First-principles data

r²SCAN gives the (110) surface of Hf7SiO16 (P1) a surface energy of 1.41 J/m2.
r²SCAN predicts that the (100) surface of DyCu4Hg (F-43m) has a surface energy of 1.57 J/m2.
r²SCAN predicts that the (1 0 3) MnFe8 surface (I4/mmm) has a surface energy of 2.36 J/m2.
r2SCAN+U+rVV10 gives the (6 1 0) facet of chromium dioxide (CrO2) (Pnma) a surface energy of 1.14 J/m2.
r²SCAN predicts that the (20-21) HoMgIn surface (P-62m) has a surface energy of 1.16 J/m2.
r²SCAN gives the (2 1 0) Ta3Al2N surface (P4132) a surface energy of 2.49 J/m2.
r²SCAN predicts that the (2 1 0) luzonite-type In3GaAs4 surface (P-43m) has a surface energy of 0.80 J/m2.
r2SCAN+rVV10 predicts that the (10-10) D019 WIr3 surface (P63/mmc) has a surface energy of 3.53 J/m2.
r²SCAN gives the (10-12) Ti2CuN surface (P63/mmc) a surface energy of 1.87 J/m2.
r2SCAN+rVV10 predicts that the (1 0 0) RhAsTe surface (P213) has a surface energy of 1.17 J/m2.
vdW-DF3-opt2 gives the (0001) Sb4AsTe7 surface (P-3m1) a surface energy of 0.21 J/m2.
r2SCAN+rVV10 gives the (1 0 1) CuGe2As3 surface (Cc) a surface energy of 0.83 J/m2.
r²SCAN predicts that the (21-30) GdNi2Al3 surface (P6/mmm) has a surface energy of 1.73 J/m2.
r²SCAN predicts that the (2 1 1) HfZr5Si4 surface (P4/m) has a surface energy of 2.00 J/m2.
RPBE gives the (1 1 0) FeCo2Al4 surface (I4/mmm) a surface energy of 1.79 J/m2.
r²SCAN gives the (10-11) surface of Ti8Al4CN3 (P-3m1) a surface energy of 2.02 J/m2.